Zr3Te4 [P6_3/m] by r2SCAN+rVV10 => K_0 50 GPa
Li6TiW(O2)8 [C2/m] by DFT-r2SCAN => average volume per atom 9.2 Å³ per atom